Relaxed structures from a DFT study of interstitial C at the Si core of the Frank partial of vacancy type in SiC (P63mc)

They can include metastable forms and reference structures, such as a clean host or a free molecule. Learned potentials proposed many of the starting structures, and made any amorphous part.

The defect in the dipole's cell (C361Si360), relaxed in r2SCAN:
721
Lattice="15.9459 -19.0004 0.0069 16.0182 19.0004 0.1043 0 0 12.3107" pbc="T T T"
C 14.194 -6.481 0.045
Si 24.798 -8.038 0.065
C 19.477 -6.552 0.06
Si 15.98 -5.927 0.058
Si 21.23 -5.873 0.067
C 16.027 -4.058 0.085
C 21.24 -4.015 0.08
C 10.707 -3.702 0.06
Si 17.79 -3.437 0.084
Si 12.547 -3.332 0.089
Si 22.975 -3.35 0.096
Si 28.218 -2.43 0.091
C 17.864 -1.564 0.104
C 23.076 -1.502 0.128
Si 16.127 -0.934 0.122
Si 21.323 -0.925 0.123
C 28.195 -0.417 0.118
C 16.124 0.93 0.135
Si 19.569 1.548 0.137
C 8.985 2.866 0.114
C 24.711 3.154 0.099
C 14.292 3.41 0.138
C 19.501 3.418 0.111
Si 26.538 3.496 0.123
Si 10.731 3.747 0.142
Si 21.264 3.97 0.103
Si 16.032 4.054 0.12
C 26.599 5.356 0.109
C 10.686 5.605 0.107
Si 7.116 5.748 0.064
C 21.281 5.839 0.089
C 16.01 5.928 0.103
Si 12.456 6.373 0.107
Si 17.772 6.566 0.094
C 7.126 7.655 0.063
C 12.466 8.252 0.091
Si 10.658 8.681 0.085
Si 15.994 9.07 0.084
C 10.662 10.563 0.07
C 12.686 -1.507 0.162
Si 10.977 -0.866 0.218
C 21.336 0.917 0.154
Si 14.388 1.551 0.171
C 11.038 0.921 0.275
Si 9.22 1.026 0.388
Si 6.358 0.232 1.226
C 7.998 -3.314 1.408
Si 4.463 -2.306 1.429
C 4.498 -0.357 1.357
C 16.782 -16.757 1.488
C 18.616 -14.201 1.526
C 13.233 -14.031 1.518
Si 15.031 -13.485 1.527
Si 20.405 -13.518 1.549
C 15.042 -11.567 1.549
C 9.724 -11.066 1.537
Si 13.289 -10.809 1.547
C 7.943 -8.376 1.509
Si 11.514 -8.135 1.545
C 6.166 -5.671 1.482
Si 7.97 -5.22 1.466
C 2.635 -2.906 1.462
Si 0.811 0.319 1.46
C 25.315 0.44 1.496
C 6.349 2.286 1.481
Si 2.666 2.878 1.48
C 20.4 -11.588 1.573
Si 18.606 -10.997 1.563
C 18.596 -9.098 1.578
C 13.267 -8.919 1.559
C 23.925 -8.746 1.603
Si 16.828 -8.456 1.574
Si 22.117 -8.307 1.595
C 16.841 -6.568 1.594
C 22.117 -6.441 1.604
C 11.519 -6.256 1.557
Si 18.607 -5.938 1.602
Si 13.338 -5.825 1.586
Si 23.868 -5.72 1.614
C 18.639 -4.067 1.62
C 13.395 -3.978 1.624
C 23.849 -3.908 1.621
Si 15.179 -3.415 1.628
Si 20.386 -3.408 1.623
Si 9.816 -3.006 1.602
Si 25.487 -2.969 1.612
C 29.14 -2.982 1.625
C 20.46 -1.549 1.647
Si 24.211 -1.095 1.581
Si 18.711 -0.936 1.65
C 30.927 -0.321 1.6
Si 27.22 0.51 1.59
C 27.37 2.535 1.59
Si 29.188 3.029 1.608
Si 8.037 3.309 1.628
Si 23.872 3.807 1.635
Si 18.641 4.053 1.648
C 8.027 5.219 1.615
C 23.928 5.659 1.625
C 13.369 5.84 1.647
C 18.64 5.929 1.633
Si 25.74 6.049 1.646
Si 9.775 6.097 1.639
Si 15.124 6.533 1.64
Si 20.416 6.502 1.626
C 9.796 7.981 1.625
Si 7.982 8.375 1.605
C 15.122 8.419 1.626
C 20.418 8.388 1.617
Si 23.988 8.737 1.624
Si 13.328 8.936 1.627
Si 18.656 9.071 1.618
C 13.319 10.836 1.614
C 18.644 10.972 1.608
Si 11.51 11.297 1.607
Si 22.201 11.419 1.606
Si 16.862 11.623 1.609
C 11.496 13.218 1.601
C 16.848 13.546 1.598
Si 13.231 14.057 1.611
Si 18.644 14.168 1.588
Si 14.994 16.733 1.594
C 15.27 -1.552 1.662
Si 13.545 -0.912 1.696
C 13.561 0.929 1.72
C 18.682 0.927 1.654
Si 16.95 1.562 1.669
C 11.676 3.323 1.69
C 16.892 3.439 1.659
C 22.091 3.358 1.658
Si 13.407 3.989 1.674
C 9.947 -1.175 1.788
Si 11.824 1.509 1.785
Si 22.165 1.505 1.787
C 8.762 -0.067 2.038
C 7.283 -0.559 2.61
Si 7.183 -2.508 2.903
Si 3.574 0.305 2.932
C 14.042 -16.692 3.037
Si 15.874 -16.098 3.035
Si 8.847 -7.841 3.047
C 8.833 -5.943 3.023
Si 5.316 -4.947 3.014
C 5.349 -3.003 2.976
C 1.731 -0.329 2.982
Si 24.414 1.27 3.042
C 3.587 2.237 3.009
Si 5.405 2.909 3.03
C 15.913 -14.173 3.06
Si 17.712 -13.556 3.07
Si 12.377 -13.291 3.064
C 17.716 -11.637 3.096
C 12.382 -11.376 3.078
Si 15.942 -10.967 3.092
Si 21.263 -10.886 3.121
Si 10.635 -10.553 3.076
C 15.934 -9.072 3.108
C 21.251 -8.998 3.128
C 10.602 -8.664 3.079
Si 14.178 -8.359 3.103
Si 19.472 -8.435 3.122
Si 24.799 -8.044 3.148
C 14.194 -6.483 3.123
C 19.48 -6.548 3.138
Si 15.98 -5.927 3.136
Si 21.235 -5.866 3.144
Si 10.661 -5.564 3.094
Si 26.519 -5.264 3.15
C 10.707 -3.701 3.138
C 26.49 -3.332 3.148
Si 28.162 -2.349 3.143
C 23.149 -1.409 3.146
C 28.074 -0.271 3.133
Si 29.968 0.354 3.133
C 5.381 4.871 3.081
Si 7.117 5.747 3.142
C 7.126 7.654 3.141
C 10.664 10.561 3.147
C 21.304 10.847 3.146
Si 19.54 11.582 3.144
C 14.157 13.475 3.147
C 19.532 13.504 3.128
Si 15.937 14.174 3.137
C 15.916 16.106 3.128
Si 17.739 16.745 3.106
C 24.803 -6.176 3.151
C 16.025 -4.058 3.163
C 21.251 -4.001 3.155
Si 17.788 -3.438 3.163
Si 12.547 -3.331 3.166
Si 22.989 -3.31 3.151
C 17.856 -1.566 3.185
C 12.687 -1.506 3.239
Si 16.121 -0.933 3.201
Si 21.337 -0.908 3.18
C 16.107 0.931 3.211
C 21.193 0.913 3.228
Si 14.378 1.552 3.247
Si 19.492 1.551 3.209
C 8.986 2.866 3.191
C 24.699 3.094 3.15
Si 26.534 3.324 3.157
C 14.287 3.411 3.215
C 19.477 3.423 3.189
Si 10.731 3.746 3.219
Si 21.237 3.99 3.187
Si 16.027 4.056 3.197
C 26.599 5.255 3.161
C 10.686 5.604 3.185
C 16.008 5.929 3.18
C 21.269 5.854 3.169
Si 23.068 6.33 3.165
Si 12.457 6.372 3.184
Si 17.769 6.568 3.171
C 12.467 8.249 3.169
C 23.073 8.208 3.16
C 17.768 8.46 3.159
Si 10.66 8.679 3.162
Si 21.319 8.955 3.156
Si 15.993 9.071 3.162
C 15.977 10.973 3.15
Si 14.179 11.539 3.153
Si 10.977 -0.866 3.295
C 11.04 0.922 3.352
Si 9.221 1.026 3.465
Si 6.359 0.232 4.303
C 4.499 -0.357 4.434
Si 7.971 -5.22 4.543
C 7.999 -3.314 4.485
C 2.637 -2.906 4.537
Si 4.463 -2.307 4.505
Si 0.796 0.321 4.53
C 16.783 -16.755 4.567
C 18.617 -14.201 4.604
C 13.231 -14.035 4.598
Si 15.029 -13.487 4.603
Si 20.405 -13.518 4.627
C 15.04 -11.568 4.625
C 9.728 -11.093 4.606
Si 18.607 -10.996 4.64
Si 13.285 -10.816 4.621
C 13.266 -8.924 4.634
C 7.945 -8.381 4.585
Si 11.516 -8.134 4.62
C 11.52 -6.255 4.633
C 6.166 -5.673 4.559
C 6.348 2.286 4.559
Si 2.665 2.877 4.558
C 20.4 -11.589 4.652
C 18.597 -9.097 4.656
C 23.924 -8.751 4.681
Si 16.829 -8.455 4.652
Si 22.118 -8.307 4.671
C 16.842 -6.567 4.672
C 22.117 -6.439 4.681
Si 18.608 -5.937 4.679
Si 13.339 -5.824 4.663
Si 23.864 -5.708 4.685
C 18.641 -4.066 4.698
C 13.395 -3.977 4.701
C 23.84 -3.888 4.689
Si 15.178 -3.414 4.706
Si 20.391 -3.407 4.696
Si 9.817 -3.006 4.68
Si 25.484 -2.954 4.688
C 29.116 -2.942 4.679
C 15.267 -1.551 4.741
C 20.474 -1.553 4.709
Si 24.204 -1.073 4.689
Si 18.713 -0.936 4.721
C 30.899 -0.311 4.662
C 25.229 0.482 4.671
Si 27.159 0.53 4.676
C 18.638 0.925 4.734
C 27.366 2.521 4.689
Si 29.183 3.027 4.687
Si 8.037 3.309 4.706
C 16.881 3.44 4.738
C 22.075 3.361 4.716
Si 23.867 3.775 4.699
Si 18.628 4.057 4.725
C 8.027 5.219 4.693
C 23.928 5.638 4.697
C 13.37 5.84 4.726
C 18.634 5.933 4.712
Si 25.746 6.003 4.702
Si 9.776 6.097 4.717
Si 15.125 6.532 4.719
Si 20.409 6.509 4.705
C 9.796 7.98 4.703
Si 7.981 8.372 4.683
C 15.123 8.418 4.704
C 20.414 8.392 4.696
Si 23.99 8.728 4.698
Si 13.329 8.934 4.704
Si 18.654 9.073 4.697
C 13.319 10.832 4.69
C 18.643 10.972 4.685
Si 11.511 11.296 4.686
Si 22.202 11.416 4.683
Si 16.862 11.624 4.686
C 11.498 13.214 4.68
C 16.849 13.546 4.674
Si 13.222 14.075 4.678
Si 18.645 14.168 4.664
Si 14.979 16.747 4.662
Si 13.543 -0.911 4.775
C 13.561 0.93 4.803
Si 22.127 1.492 4.751
Si 16.924 1.562 4.751
C 11.675 3.323 4.769
Si 13.407 3.989 4.753
C 9.948 -1.175 4.865
Si 11.824 1.509 4.865
C 8.763 -0.066 5.115
C 7.284 -0.559 5.688
Si 7.183 -2.508 5.98
Si 3.574 0.305 6.006
C 14.042 -16.693 6.118
Si 15.873 -16.098 6.112
C 15.912 -14.173 6.138
Si 17.712 -13.556 6.147
Si 12.376 -13.292 6.139
Si 10.635 -10.553 6.142
Si 8.847 -7.841 6.123
C 8.833 -5.943 6.1
Si 5.316 -4.948 6.091
C 5.349 -3.003 6.053
C 1.73 -0.329 6.051
C 3.586 2.236 6.087
Si 5.405 2.909 6.107
C 17.716 -11.638 6.173
C 12.382 -11.376 6.158
Si 15.942 -10.967 6.168
Si 21.263 -10.885 6.199
C 15.934 -9.072 6.185
C 21.251 -8.998 6.205
C 10.602 -8.664 6.15
Si 14.178 -8.359 6.177
Si 19.472 -8.435 6.2
Si 24.799 -8.044 6.22
C 14.194 -6.483 6.199
C 19.479 -6.548 6.216
C 24.803 -6.175 6.219
Si 15.98 -5.927 6.213
Si 21.235 -5.865 6.221
Si 10.661 -5.564 6.171
Si 26.519 -5.263 6.224
C 16.025 -4.058 6.24
C 21.251 -4 6.233
C 10.708 -3.701 6.215
Si 17.788 -3.438 6.239
Si 12.547 -3.33 6.244
Si 22.989 -3.307 6.228
C 26.489 -3.332 6.225
Si 28.16 -2.348 6.216
C 23.146 -1.405 6.238
Si 21.332 -0.907 6.242
C 28.067 -0.271 6.217
Si 29.965 0.354 6.202
C 21.169 0.912 6.239
C 24.696 3.093 6.239
Si 26.529 3.319 6.229
Si 21.234 3.991 6.244
C 5.381 4.871 6.159
C 26.597 5.253 6.24
Si 7.117 5.747 6.22
C 21.268 5.855 6.243
Si 23.068 6.329 6.233
C 7.126 7.654 6.22
C 12.467 8.249 6.247
C 23.073 8.208 6.234
C 17.768 8.46 6.239
Si 10.66 8.679 6.24
Si 21.319 8.955 6.233
Si 15.993 9.071 6.24
C 10.664 10.561 6.225
C 21.304 10.847 6.224
C 15.977 10.973 6.227
Si 14.179 11.538 6.223
Si 19.54 11.582 6.221
C 14.157 13.475 6.21
C 19.532 13.504 6.205
Si 15.937 14.174 6.208
C 15.916 16.105 6.193
Si 17.738 16.744 6.178
C 17.855 -1.566 6.258
C 12.687 -1.506 6.319
Si 16.12 -0.932 6.279
C 16.106 0.932 6.302
Si 24.371 1.27 6.286
Si 14.378 1.552 6.333
Si 19.479 1.552 6.261
C 8.986 2.866 6.27
C 14.287 3.411 6.297
C 19.474 3.424 6.261
Si 10.732 3.746 6.298
Si 16.026 4.056 6.279
C 10.687 5.604 6.264
C 16.008 5.929 6.261
Si 12.457 6.372 6.263
Si 17.769 6.568 6.252
Si 10.978 -0.866 6.374
C 11.04 0.922 6.432
Si 9.221 1.026 6.544
Si 6.359 0.232 7.38
C 4.497 -0.357 7.51
C 16.782 -16.757 7.645
C 6.166 -5.671 7.637
Si 7.97 -5.22 7.621
C 7.998 -3.314 7.563
C 2.635 -2.906 7.613
Si 4.463 -2.307 7.582
Si 0.81 0.319 7.6
C 6.349 2.286 7.636
Si 2.665 2.878 7.636
C 18.615 -14.201 7.682
C 13.232 -14.032 7.678
Si 15.03 -13.486 7.68
Si 20.405 -13.518 7.706
C 15.042 -11.568 7.702
C 20.4 -11.588 7.73
C 9.723 -11.066 7.675
Si 18.606 -10.997 7.718
Si 13.288 -10.809 7.695
C 18.596 -9.098 7.733
C 13.266 -8.919 7.709
Si 16.828 -8.456 7.729
C 7.943 -8.376 7.662
Si 22.117 -8.307 7.748
Si 11.514 -8.135 7.695
C 16.841 -6.568 7.749
C 11.519 -6.256 7.71
Si 13.338 -5.825 7.74
C 29.139 -2.982 7.732
C 30.924 -0.321 7.722
Si 22.156 1.5 7.671
C 16.848 13.546 7.749
Si 13.231 14.057 7.744
Si 18.644 14.168 7.74
Si 14.993 16.732 7.73
C 23.925 -8.746 7.76
C 22.117 -6.441 7.758
Si 18.606 -5.939 7.757
Si 23.868 -5.719 7.754
C 18.638 -4.068 7.775
C 13.395 -3.977 7.779
C 23.848 -3.907 7.756
Si 15.179 -3.415 7.784
Si 20.385 -3.408 7.77
Si 9.817 -3.006 7.758
Si 25.484 -2.962 7.762
C 15.271 -1.551 7.821
C 20.456 -1.551 7.773
Si 24.204 -1.084 7.799
Si 18.708 -0.936 7.793
Si 27.21 0.51 7.766
C 18.67 0.927 7.818
Si 16.944 1.562 7.836
C 27.368 2.534 7.787
Si 29.186 3.028 7.765
Si 8.037 3.309 7.784
C 11.676 3.323 7.848
C 16.89 3.439 7.819
C 22.085 3.359 7.771
Si 23.867 3.802 7.761
Si 13.408 3.989 7.834
Si 18.639 4.054 7.803
C 8.027 5.219 7.771
C 23.926 5.658 7.771
C 13.37 5.84 7.806
C 18.639 5.93 7.792
Si 25.738 6.048 7.758
Si 9.776 6.097 7.795
Si 15.125 6.533 7.798
Si 20.415 6.503 7.785
C 9.796 7.981 7.781
Si 7.982 8.375 7.761
C 15.122 8.419 7.783
C 20.418 8.388 7.776
Si 23.987 8.736 7.771
Si 13.328 8.936 7.782
Si 18.656 9.072 7.776
C 13.319 10.836 7.766
C 18.644 10.972 7.763
Si 11.509 11.297 7.764
Si 22.201 11.419 7.76
Si 16.862 11.623 7.763
C 11.496 13.218 7.759
C 9.947 -1.175 7.943
Si 13.545 -0.912 7.855
C 25.304 0.447 7.857
C 13.563 0.929 7.886
Si 11.825 1.509 7.946
C 8.762 -0.067 8.193
C 7.283 -0.559 8.765
C 5.348 -3.002 9.13
Si 7.182 -2.508 9.058
C 1.733 -0.33 9.129
Si 3.576 0.304 9.084
C 14.029 -16.716 9.198
Si 15.873 -16.103 9.193
C 15.907 -14.178 9.216
Si 17.71 -13.558 9.225
Si 12.389 -13.26 9.212
C 12.392 -11.355 9.235
Si 15.941 -10.968 9.246
Si 10.635 -10.548 9.22
C 10.601 -8.661 9.229
Si 8.846 -7.84 9.2
C 8.832 -5.942 9.177
Si 10.66 -5.564 9.249
Si 5.315 -4.947 9.169
C 28.193 -0.417 9.231
C 3.588 2.236 9.164
Si 5.405 2.909 9.185
C 5.382 4.871 9.236
C 17.715 -11.639 9.251
Si 21.264 -10.883 9.278
C 15.933 -9.073 9.263
C 21.252 -8.994 9.285
Si 14.178 -8.357 9.255
Si 19.471 -8.437 9.278
Si 24.798 -8.038 9.302
C 19.477 -6.552 9.295
C 14.194 -6.481 9.276
C 24.802 -6.164 9.302
Si 15.98 -5.927 9.29
Si 21.23 -5.873 9.297
Si 26.518 -5.26 9.306
C 16.027 -4.058 9.318
C 21.239 -4.015 9.308
C 10.707 -3.702 9.293
Si 17.79 -3.437 9.318
Si 12.547 -3.332 9.322
Si 22.973 -3.347 9.283
C 26.496 -3.314 9.306
Si 28.217 -2.43 9.267
C 17.864 -1.565 9.34
C 23.072 -1.5 9.259
Si 21.318 -0.923 9.296
Si 30.043 0.325 9.272
C 21.315 0.917 9.297
Si 19.559 1.549 9.328
C 8.986 2.866 9.347
C 24.709 3.159 9.292
C 19.498 3.419 9.339
Si 26.535 3.496 9.261
Si 21.261 3.971 9.325
C 26.599 5.357 9.291
C 10.686 5.605 9.341
Si 7.116 5.747 9.297
C 21.28 5.841 9.324
C 16.01 5.928 9.338
Si 23.072 6.338 9.311
Si 12.456 6.373 9.34
Si 17.772 6.566 9.33
C 7.126 7.655 9.297
C 23.075 8.213 9.312
C 12.466 8.252 9.324
C 17.769 8.459 9.317
Si 10.658 8.681 9.317
Si 21.32 8.957 9.312
Si 15.994 9.07 9.318
C 10.662 10.563 9.303
C 21.304 10.848 9.302
C 15.979 10.972 9.305
Si 14.18 11.537 9.303
Si 19.54 11.583 9.299
C 14.158 13.474 9.29
C 19.531 13.504 9.283
Si 15.938 14.171 9.287
C 15.918 16.102 9.272
Si 17.741 16.743 9.256
C 12.686 -1.507 9.396
Si 16.126 -0.934 9.359
C 16.122 0.93 9.383
Si 14.387 1.551 9.413
C 14.292 3.41 9.375
Si 10.731 3.747 9.376
Si 16.032 4.055 9.358
Si 10.977 -0.866 9.452
C 11.039 0.921 9.51
Si 24.956 1.358 9.486
Si 9.22 1.026 9.622
Si 6.358 0.232 10.458
C 7.998 -3.314 10.641
C 4.497 -0.357 10.589
C 16.786 -16.759 10.722
C 7.943 -8.375 10.741
C 6.165 -5.671 10.715
Si 7.97 -5.219 10.699
C 2.634 -2.906 10.693
Si 4.463 -2.306 10.66
Si 0.821 0.317 10.685
C 6.349 2.286 10.714
Si 2.668 2.878 10.713
C 18.616 -14.202 10.759
C 13.217 -14.033 10.753
Si 15.025 -13.489 10.759
Si 20.406 -13.518 10.783
C 15.04 -11.569 10.781
C 20.4 -11.588 10.807
C 9.726 -11.062 10.762
Si 18.605 -10.998 10.796
Si 13.292 -10.801 10.776
C 18.595 -9.1 10.811
C 13.267 -8.914 10.789
C 23.925 -8.746 10.837
Si 16.828 -8.456 10.807
Si 22.122 -8.298 10.827
Si 11.514 -8.134 10.775
C 16.841 -6.567 10.827
C 22.127 -6.424 10.837
C 11.519 -6.255 10.789
Si 18.607 -5.938 10.834
Si 13.338 -5.826 10.818
Si 23.881 -5.684 10.839
C 23.865 -3.84 10.843
Si 9.816 -3.007 10.835
C 29.142 -2.982 10.834
Si 25.51 -2.869 10.842
Si 23.901 -1.055 10.847
C 30.94 -0.327 10.816
Si 27.501 0.067 10.831
C 23.852 0.751 10.845
C 26.375 1.431 10.836
C 27.258 2.76 10.844
Si 29.16 3.023 10.841
C 8.027 5.219 10.848
Si 7.981 8.375 10.838
C 13.32 10.836 10.845
C 18.645 10.971 10.841
Si 11.511 11.296 10.841
Si 22.201 11.42 10.839
Si 16.862 11.623 10.841
C 11.499 13.214 10.835
C 16.847 13.546 10.829
Si 13.234 14.052 10.833
Si 18.644 14.168 10.819
Si 15.001 16.726 10.817
C 18.642 -4.065 10.853
C 13.395 -3.978 10.857
Si 15.179 -3.415 10.862
Si 20.393 -3.407 10.852
C 15.27 -1.553 10.897
C 20.481 -1.541 10.866
Si 13.545 -0.913 10.931
Si 18.726 -0.937 10.877
C 18.729 0.929 10.892
Si 22.143 1.464 10.872
Si 16.975 1.561 10.909
Si 8.037 3.309 10.861
C 11.676 3.323 10.925
C 22.116 3.324 10.868
C 16.9 3.437 10.895
Si 23.887 3.818 10.854
Si 13.408 3.99 10.909
Si 18.649 4.048 10.881
C 23.931 5.665 10.854
C 13.369 5.841 10.882
C 18.644 5.926 10.868
Si 9.775 6.098 10.873
Si 25.743 6.057 10.857
Si 15.125 6.533 10.874
Si 20.42 6.499 10.861
C 9.796 7.982 10.858
C 15.122 8.419 10.86
C 20.42 8.386 10.852
Si 23.988 8.739 10.853
Si 13.329 8.936 10.86
Si 18.658 9.071 10.853
C 9.946 -1.176 11.021
C 13.562 0.928 10.96
Si 11.825 1.509 11.021
C 8.761 -0.067 11.271
C 7.282 -0.559 11.843
Si 7.182 -2.509 12.136
Si 5.315 -4.947 12.247
C 5.348 -3.002 12.209
C 1.734 -0.33 12.214
Si 3.576 0.304 12.165
Si 24.969 1.357 12.185
C 3.588 2.236 12.242
C 14.029 -16.715 12.266
Si 15.873 -16.103 12.264
C 15.908 -14.177 12.292
Si 17.71 -13.558 12.302
Si 12.389 -13.259 12.302
C 17.715 -11.639 12.329
C 12.392 -11.355 12.311
Si 15.941 -10.968 12.324
Si 10.635 -10.547 12.308
C 15.934 -9.073 12.34
C 10.601 -8.661 12.31
Si 14.178 -8.357 12.336
Si 8.846 -7.839 12.28
C 8.832 -5.942 12.256
Si 10.66 -5.564 12.327
Si 5.405 2.909 12.263
C 5.382 4.871 12.314
Si 17.741 16.744 12.338
Si 21.264 -10.883 12.353
C 21.252 -8.994 12.359
Si 19.471 -8.437 12.355
C 24.802 -6.164 12.378
Si 26.519 -5.261 12.376
C 26.497 -3.315 12.376
Si 30.046 0.326 12.372
Si 23.073 6.339 12.398
C 23.076 8.214 12.393
C 17.769 8.458 12.393
Si 21.32 8.957 12.389
C 21.304 10.848 12.379
C 15.979 10.972 12.383
Si 14.18 11.537 12.384
Si 19.54 11.583 12.377
C 14.158 13.474 12.377
C 19.531 13.504 12.361
Si 15.938 14.171 12.369
C 15.919 16.103 12.359
